Q: What does HSE06 give for Al on In's site next to Mo on In's site in bixbyite In2O3 (Ia-3) (charge +1, spin 1, on the In site with 6 O at a mean 2.18 Å and the In site with 6 O at a mean 2.19 Å, about C1 symmetry, nucleus: In with 6 O at 2.16 to 2.28 Å, 3.38 Å from the atom with the most spin) (remark: the isotropic part lacks core polarization)?
A: The principal ¹¹⁵In hyperfine value (smallest in size) is 113 MHz, the principal ¹¹⁵In hyperfine value (middle in size) is 114 MHz and the principal ¹¹⁵In hyperfine value (largest in size) is 119 MHz.

Task: estimate the HSE06 result for a complex of a P monovacancy and a Se dopant on a P site in indium phosphide (InP) (charge +1, spin 1/2, about C1 symmetry, nucleus: In with 3 P at 2.55 to 2.60 Å and 1 In at 3.14 Å, with the most spin) (remark: this charge is never the stable one; the isotropic part lacks core polarization).
Answer: principal ¹¹⁵In hyperfine value (smallest in size) 1416 MHz, principal ¹¹⁵In hyperfine value (middle in size) 1426 MHz and principal ¹¹⁵In hyperfine value (largest in size) 1640 MHz